Computed values

orthorhombic PtSi (Pnma), reactions: hydrogen oxygen reduction, pH: 0; RPBE; limiting potential of hydrogen evolution in RPBE -0.38 V; limiting potential of oxygen's reduction to water in RPBE -1.02 V; free energy of adsorbed H in RPBE -0.38 eV; limiting potential of hydrogen evolution less that of oxygen's reduction to water in RPBE 0.64 V